Computed values

MACE-MPA-0 (machine-learned potential) run on HfTi3Au4 (Fmm2) finished: E_f = -0.37 eV per atom
SevenNet-0+D3(BJ) (machine-learned potential) run on wolframite-type GaTaO4 finished: E_f = -2.51 eV per atom
DFT (r2SCAN) run on HfTiMo2N4 (C2/m) finished: E_f = -1.03 eV per atom
MACE-MPA-0 (machine-learned potential) run on BaEu3Ti4O10 (I4/mmm) finished: E_f = -3.00 eV per atom
optB86b-vdW run on Sc3Au2Al3Zn (Cm) (remark: doubtful: it includes the strain energy of another functional's geometry) finished: E_f = -0.65 eV per atom
hybrid DFT (HSE06) run on PtCu4Ni2 (P-1) (remark: doubtful: it includes the strain energy of another functional's geometry) finished: E_f = 0.01 eV per atom
DFT (LDA) run on PdCrO4 (I41md) (remark: doubtful: it includes the strain energy of another functional's geometry) finished: E_f = -1.52 eV per atom
DFT-PBEsol run on LaCuAlSi2 (I-4m2) finished: E_f = -0.53 eV per atom
DFT-PBEsol run on Ba2SrMg3O6 (C2) finished: E_f = -2.64 eV per atom
DFT (r2SCAN) run on Ca3FeN3 (Cmcm) finished: E_f = -0.93 eV per atom
DFT (r2SCAN) run on AgPS (Pnma) finished: E_f = -0.17 eV per atom
DFT (LDA) run on In2Al6As6BiSb (Cm) (remark: doubtful: it includes the strain energy of another functional's geometry) finished: E_f = -0.25 eV per atom